Q: What does r²SCAN+rVV10 give for Nb3TeAt7 in P3m1?
A: The formation energy per atom is -0.4 eV/atom.

Q: What does r²SCAN+rVV10 shifted to the HSE06 gap give for CsNaSr2Cl6 in #146?
A: The E_onset (direct absorption, α = 1/μm) is 6.58 eV, the computed offset of the absorption onset above the band gap is 0.13 eV, the E_onset (direct absorption, α = 10/μm) is 7.57 eV, the direct contribution to the absorption coefficient at 589 nm is 0.00 per μm and the ideal PCE at 0.5 μm absorber thickness (direct transitions only) is 0.0 %.

Q: What does r²SCAN give for CsAc(TeO3)2 in #15?
A: The shortest Te–O distance is 1.86 angstrom, the shortest Ac–O distance is 2.56 angstrom and the shortest Cs–O distance is 3.01 angstrom.

Task: estimate the r²SCAN shifted to the HSE06 gap with spin–orbit coupling result for bismuth metaphosphate in #14.
Answer: E_onset (direct absorption, α = 1/μm) 5.16 eV, computed offset of the absorption onset above the band gap 0.03 eV, E_onset (direct absorption, α = 10/μm) 5.32 eV, direct contribution to the absorption coefficient at 589 nm 0.00 per μm and ideal PCE at 0.5 μm absorber thickness (direct transitions only) 0.0 %

Task: estimate the r²SCAN result for NbV5Rh2 in #115.
Answer: Fermi-level density of states 0.55 per eV per atom

Task: estimate the r²SCAN result for MgWPd6 in #123.
Answer: volume-normalized absorption cross section of a small nanosphere in water (400–700 nm) 9.0 μm²/μm³ and volume-normalized absorption cross section of a small nanosphere in water (700–1350 nm) 2.7 μm²/μm³

Q: What does r²SCAN+rVV10 give for Mn2PdTe4 in #227?
A: The computed bandgap energy is 0.0 eV.

Task: estimate the r²SCAN result for SrCa3Sn4O12 in #6.
Answer: K/G 1.88, longitudinal sound velocity 6.99 km/s, transverse sound velocity 3.90 km/s, average sound speed v_avg 4.34 km/s, θ_D 555 K and minimum lattice thermal conductivity 1.5 W/(m K)

Task: estimate the r²SCAN+rVV10 result for K2Pb2Te2Se in C2/m.
Answer: electron effective mass m_n* (density of states) 0.69 m₀, conduction-band effective DOS at 300 K 1.5e+19 cm^-3, energy offset of the second conduction band from the first 0.43 eV, hole effective mass m_h* 0.41 m₀, m_h* (DOS) 1.0 m₀ and N_v at 300 K 2.6e+19 cm^-3

Q: What does r²SCAN+rVV10 give for FrP15 in P-1?
A: The energy above hull (E_hull) is 0.0 meV per atom, the volumetric mass density is 2.83 g/cm³ and the formation enthalpy with spin-orbit coupling is -0.122 eV/atom.

Task: estimate the r²SCAN result for VNiP in #62.
Answer: second-order elastic constant C11 309 GPa, second-order elastic constant C12 116 GPa, second-order elastic constant C13 111 GPa, second-order elastic constant C22 266 GPa, second-order elastic constant C23 131 GPa and second-order elastic constant C33 345 GPa

Q: What does r²SCAN+rVV10 give for La4AuTe2Se in #10?
A: The shear modulus is 26.8 GPa, the elastic modulus (E) is 70.2 GPa, the Poisson's coefficient ν is 0.31, the volumetric mass density is 7.16 g/cm³, the bulk modulus B is 61.9 GPa and the A^U is 1.6.